Calculated properties

loss of one Cl atom from adsorbed MoO2Cl2 to the Mo(321) surface, leaving MoO2Cl* and Cl*, at a boron precoverage of 16.2 atoms per nm², 1.11 nm² cell
functional: RPBE//rev-vdW-DF2
remark: it may split as it lands; the barrier may be far too high, as the path may not begin at the reactant's lowest pose; the search may have missed a lower arrangement of the layer
activation barrier from the adsorbed reactant: 0.73 eV

bond-breaking step HCOOH* → COOH* + hydrogen adatom on iridium (111) with a preadsorbed CO density of 3.9 nm⁻², 1.03 nm² cell
functional: optB88-vdW//rev-vdW-DF2
remark: the same calculation in rev-vdW-DF2 missed its lab check on clean surfaces' barriers
activation barrier from the adsorbed reactant: 0.85 eV
reverse activation barrier from the separately adsorbed products: 1.24 eV
energy of the transition state less that on the clean surface, both relative to the gas: 0.20 eV

reaction Rh(hfac)(CO)2* → Rh(CF3C(O)CC(CF3)O)(CO)2* + H* on Rh(111) precovered with 11.4 Al per nm², 1.57 nm² cell, hfac: hexafluoroacetylacetonate
functional: rev-vdW-DF2
remark: this method missed its lab check on clean surfaces' barriers; the surface itself rearranges; it may split as it lands; the layer has a lower arrangement that the search missed; the layer rearranges into a higher form than its reference, and a lower one may exist; the search may have missed a lower arrangement of the layer
activation barrier from the adsorbed reactant: 2.22 eV

reaction HCOOH* → HCO* + OH* on Ru(0001) precovered with 1.9 (MeCp) per nm², 1.59 nm² cell
functional: r2SCAN+rVV10//rev-vdW-DF2
remark: the same calculation in rev-vdW-DF2 missed its lab check on clean surfaces' barriers
activation barrier from the adsorbed reactant: 0.29 eV